DFT results

Calculations on Sn2S2SeTe [P3m1] (+1% uniaxial strain along [1-100], other dimensions held) with LDA (VWN) yield a density of states within about 0.2 eV of the Fermi level of 0.230 states/eV per atom.
With rev-vdW-DF2, we obtain for Hf$_2$TaC$_3$ [No. 164] a density of states within about 0.2 eV of the Fermi level of 0.227 states/eV per atom.
Calculations on LiRu$_2$Si [No. 225] with mBEEF yield a density of states within about 0.2 eV of the Fermi level of 0.916 states/eV per atom and a mean Fermi velocity of 5.530 10⁵ m/s.
Calculations on GeSi3 [R-3] (-0.5% biaxial strain in the (0001) plane) with MS-B86bl yield a density of states within about 0.2 eV of the Fermi level of 0.071 states/eV per atom, an energy relative to the unstrained cell of 0.592 meV/atom and a mean in-plane stress, positive in tension of -0.976 GPa.